Simulation summary

formula; space group; functional; result
Nb2O4(CO3); #2; the study of doping limits (r²SCAN, against HSE06's band edges); n-type doping limit below the conduction-band bottom -0.17 eV
Mg24Zn7RuO32; Pm-3m; the study of doping limits (r²SCAN, against HSE06's band edges); n-type doping limit below the conduction-band bottom 2.45 eV
Sr9Bi2Te6; #14; the study of doping limits (r²SCAN+rVV10, against HSE06's band edges); n-type doping limit below the conduction-band bottom -0.05 eV
Sb2AsS2; C2/m; the study of doping limits (r²SCAN+rVV10, against HSE06's band edges); "n-type doping limit below the conduction-band bottom 0.05 eV; p-type doping limit above the valence-band top -0.31 eV"
ordered WSe1.5S0.5; #64; the study of doping limits (r²SCAN+rVV10, against HSE06's band edges); n-type doping limit below the conduction-band bottom -0.99 eV
ZnIn2As2Te; #156; the study of doping limits (r²SCAN+rVV10, against HSE06's band edges); n-type doping limit below the conduction-band bottom -0.22 eV
BiP9; #11; the study of doping limits (r²SCAN+rVV10, against HSE06's band edges); n-type doping limit below the conduction-band bottom 0.10 eV
Cu2HgSnTeS3; #8; the study of doping limits (r²SCAN, against HSE06's band edges); "n-type doping limit below the conduction-band bottom -0.19 eV; p-type doping limit above the valence-band top 0.03 eV"
AgCuCdSiTe4; I-4; the study of doping limits (r²SCAN, against HSE06's band edges); "n-type doping limit below the conduction-band bottom 0.70 eV; p-type doping limit above the valence-band top 0.00 eV"
beryllium telluride; #216; the study of doping limits (r²SCAN, against HSE06's band edges); "n-type doping limit below the conduction-band bottom 0.63 eV; p-type doping limit above the valence-band top -0.96 eV"
KInTe2; #140; the study of doping limits (r²SCAN, against HSE06's band edges); n-type doping limit below the conduction-band bottom -0.14 eV
Cs2InBr5; #123; the study of doping limits (r²SCAN+rVV10, against HSE06's band edges); n-type doping limit below the conduction-band bottom -0.15 eV
Al5Si18C20PN4; Pm; the study of doping limits (r²SCAN, against HSE06's band edges); "n-type doping limit below the conduction-band bottom 1.25 eV; p-type doping limit above the valence-band top 1.36 eV; lower doping limit 1.25 eV"
KSrCaNF2; #160; the study of doping limits (r²SCAN, against HSE06's band edges); "n-type doping limit below the conduction-band bottom 0.14 eV; p-type doping limit above the valence-band top 1.30 eV; lower doping limit 0.14 eV"
Cd2SnSiAs4; #82; the study of doping limits (r²SCAN+rVV10, against HSE06's band edges); "n-type doping limit below the conduction-band bottom -0.30 eV; p-type doping limit above the valence-band top 0.02 eV"
In4Ga2O9; #15; the study of doping limits (r²SCAN, against HSE06's band edges); "n-type doping limit below the conduction-band bottom -1.85 eV; p-type doping limit above the valence-band top 1.56 eV"
LaScSe3; #62; the study of doping limits (r²SCAN, against HSE06's band edges); n-type doping limit below the conduction-band bottom -0.03 eV
ordered GeTe0.5Se0.5; #160; the study of doping limits (r²SCAN+rVV10, against HSE06's band edges); "n-type doping limit below the conduction-band bottom 0.58 eV; p-type doping limit above the valence-band top -0.48 eV"
Li2SiTe3; #36; the study of doping limits (r²SCAN, against HSE06's band edges); n-type doping limit below the conduction-band bottom 0.58 eV
TaSbO5; P21/c; the study of doping limits (r²SCAN, against HSE06's band edges); n-type doping limit below the conduction-band bottom -1.19 eV
CsIr(SO4)2; P-1; the study of doping limits (r²SCAN, against HSE06's band edges); n-type doping limit below the conduction-band bottom 2.47 eV
K3V(O2)4; I-42m; the study of doping limits (r²SCAN, against HSE06's band edges); n-type doping limit below the conduction-band bottom 1.35 eV
K3BiO3; #217; the study of doping limits (r²SCAN+rVV10, against HSE06's band edges); n-type doping limit below the conduction-band bottom 0.45 eV
Cu2SnSeS2; #36; the study of doping limits (r²SCAN, against HSE06's band edges); "n-type doping limit below the conduction-band bottom -0.18 eV; p-type doping limit above the valence-band top -0.45 eV"
ordered In0.75Ga0.25N; #186; the study of doping limits (r²SCAN, against HSE06's band edges); "n-type doping limit below the conduction-band bottom -2.53 eV; p-type doping limit above the valence-band top 0.23 eV"
ordered CdTe0.5S0.5; #33; the study of doping limits (r²SCAN, against HSE06's band edges); "n-type doping limit below the conduction-band bottom -0.63 eV; p-type doping limit above the valence-band top -0.09 eV"
stannite Cu2CdGeTe4; -; the study of doping limits (r²SCAN, against HSE06's band edges); "n-type doping limit below the conduction-band bottom 0.19 eV; p-type doping limit above the valence-band top -0.06 eV"
Li7CuHf4O12; #3; the study of doping limits (r²SCAN, against HSE06's band edges); n-type doping limit below the conduction-band bottom 3.94 eV
GeSi4H2Cl; #12; the study of doping limits (r²SCAN+rVV10, against HSE06's band edges); "n-type doping limit below the conduction-band bottom -0.18 eV; higher doping limit -0.18 eV"
Zr2TiO6; #136; the study of doping limits (r²SCAN, against HSE06's band edges); n-type doping limit below the conduction-band bottom 0.09 eV
rock salt barium telluride; -; the study of doping limits (r²SCAN+rVV10, against HSE06's band edges); "n-type doping limit below the conduction-band bottom -1.39 eV; p-type doping limit above the valence-band top -0.41 eV"
epsilon-indium monoselenide; -; the study of doping limits (r²SCAN+rVV10, against HSE06's band edges); "n-type doping limit below the conduction-band bottom -0.83 eV; p-type doping limit above the valence-band top -0.39 eV"